Computed values

alpha-cristobalite SiO2 (101) surface carrying 4.9 × 10¹⁴ single silanols/cm², band of the symmetric Si-H stretch of SiH2 bonded to I and O (one mode per cell) at the reacting site after the step O-H* + SiH2I2 → O-SiH2I* + HI, 1.6 nm² supercell; DFT (PBEsol) (remark: such values missed their lab check in r2SCAN+rVV10; the product may have lower forms); harmonic vibrational wavenumber ν̃ 2186 1/cm
bare Ru(0001) slab, reaction [C2H5O]* + Ru(chd)(CO)3 → [C2H5O]Ru(chd)(CO)2* + CO (Ru(chd)(CO)3 = tricarbonyl(1,3-cyclohexadiene)ruthenium) at a full inhibitor layer of ethanol (bound by EtOH → C2H5O* + ½ H2; 5.7 per nm²), less one molecule per cell,, 1.57 nm² surface unit cell, gas-phase pressure of 10 Pa; transition-state theory on optB88-vdW//r2SCAN+rVV10 (remark: not checked against measurements; a spectator ligand has slipped on or left its metal; from a constrained structure, not a true saddle; the top may be a constrained point on the way into the layer; with estimated vibrations); lg(r_net / s⁻¹) per site, competing pathways excluded, T = 150 °C -5.5; lg(r_net / s⁻¹) per site, competing pathways excluded, T = 250 °C -4.9; lg(r_net / s⁻¹) per site, competing pathways excluded, T = 350 °C -4.4